compound, system, theory, remark, result
H-terminated Si(001)-(2×1) under −3.0% biaxial strain, "neutral Sb atom on Si's site, simulation cell of area 2.22 nm²", r2SCAN+rVV10, "a state is metallic, and so sensitive to the k-mesh", mean length of the Sb atom's bonds to the host (in the sixth atomic layer) 2.53 Å; mean length of the Sb atom's bonds to the host (in the ninth atomic layer) 2.53 Å
chlorine-covered germanium (001) 2×1 surface, "neutral Sb atom on Ge's site, surface supercell of 1.28 nm²", r2SCAN+rVV10, -, mean length of the Sb atom's bonds to the host (in the top atomic layer) 2.73 Å; mean length of the Sb atom's bonds to the host (in the second atomic layer) 2.66 Å; mean length of the Sb atom's bonds to the host (in the third atomic layer (between the dimer rows)) 2.66 Å; mean length of the Sb atom's bonds to the host (in the third atomic layer (under a dimer row)) 2.63 Å; mean length of the Sb atom's bonds to the host (in the fourth atomic layer (between the dimer rows)) 2.65 Å; mean length of the Sb atom's bonds to the host (in the fourth atomic layer (under a dimer row)) 2.62 Å